| Crystal | System | Theory | Remark | Local s spin magnetization inside the PAW sphere [electrons] | α minus β p-electron population in the atom's PAW sphere [electrons] | d-projected spin population within the atomic PAW sphere [electrons] |
|---|---|---|---|---|---|---|
| a-InGaZnO₄ obtained at a quenching rate of 270 K ps⁻¹ | Ga atom (neighbours O at 1.86, 1.92, 1.95, 2.01 and 2.10 Å; nearest metal Ga at 3.01 Å; 4.83 Å from the defect) at an O vacancy holding one H (charge 0; as H on metal; the missing O was bonded to 1 In, 1 Ga and 2 Zn; nearest metals Zn at 1.7 Å, In at 2.1 Å, Ga at 2.3 Å, Zn at 2.4 Å and In at 3.4 Å) | r2SCAN | a learned potential made the glass; it may ionize in a larger cell; this form is never the stable one in HSE06 | 0.005 | 0.002 | 0.001 |